Simulation summary

r²SCAN run on InAs (F-43m) with C on 3.7% of the As sites (6.6×10²⁰ cm⁻³), periodic array of neutral dopants, at the undoped r2SCAN+rVV10 lattice, no spin-orbit coupling (remark: not checked against measurements) finished: depth of the Fermi level below the VBM = 0.190 eV, conduction band edge energy measured from the Fermi level = 0.212 eV
r²SCAN+rVV10 run on amorphous InGaZnO4 with 6.9×10¹⁴ OH/cm², reaction O-H* + O-AlEt2* → (O)2AlEt* + C2H6 (later ligand exchange; following O-H* + AlEt3 → O-AlEt2* + C2H6; the grafted Al is bonded to one O and one OH of the surface), surface supercell of 1.16 nm² (remark: one patch of a glass that a learned potential made; other bonds change too) finished: ΔE_ZPE of the reaction, with the products at infinite separation = -0.01 eV
r²SCAN+rVV10 run on clean Mo(110), HfCl4 adsorbed on a full inhibitor layer of 3-hexyne (bound by hexyne → C6H9* + ½ H2; 3.3 per nm²), supercell area of 1.54 nm² finished: closest approach of the molecule's Hf to any inhibitor H atom = 2.57 angstrom, z-position of the precursor Hf relative to the top heavy atom of the undisturbed layer = 2.5 angstrom, Bader net charge of the adsorbate = -0.02 e
HSE06 on r²SCAN geometries run on amorphous In2O3, O atom (bonded to 3 In; 3.01 Å from the defect) at an O vacancy (charge 0; the missing O was bonded to 4 In; nearest metals In at 1.6 Å, In at 2.1 Å, In at 2.1 Å and In at 2.7 Å) (remark: such values missed their lab check; a learned potential made the glass; it may ionize in a larger cell) finished: C_Q(¹⁷O) = 4.09 MHz
PBEsol + a Boltzmann size-effect model run on L12 MgAg3, single-crystalline, specularity parameter p = 0, average over crystal orientations (remark: not checked against measurements; its bulk resistivity comes from a calculation that missed its lab check) finished: resistivity at 295 K for a film thickness of 5 nm = 10.4 μΩ-cm, resistivity at 295 K for a film thickness of 10 nm = 6.94 μΩ-cm, resistivity at 295 K for a film thickness of 20 nm = 5.02 μΩ-cm, resistivity at 295 K for a film thickness of 50 nm = 3.75 μΩ-cm
detailed balance with unit sticking on rev-vdW-DF2 run on atomic I on the mixed Hf/N-terminated HfN(100) surface (remark: this method missed its lab check on binding energies; the program warned about an electronic state) finished: desorption rate constant at 200 °C, log10(k/s⁻¹) = -25.3, desorption rate constant at 300 °C, log10(k/s⁻¹) = -18.5, desorption rate constant at 400 °C, log10(k/s⁻¹) = -13.7
rev-vdW-DF2 run on Mo3Si (Pm-3n), (111) surface, outer planes as cut: Mo3/Si/Mo3/Si at depths of 0.0/0.7/1.4/2.1 Å (remark: not checked against measurements) finished: work function = 4.26 eV
r²SCAN run on hcp-Ti STGB (10-11)[1-210] with O solute, solute coverage of one atom per 0.78 nm² (remark: only its sign was checked against measurements; the host has moments that may be an artifact) finished: ΔW_sep per solute atom (Rice-Wang), as-cleaved solute site, negative for embrittlement = -0.10 eV, ΔW_sep (solute at its as-cleaved surface site) = -0.02 J/m^2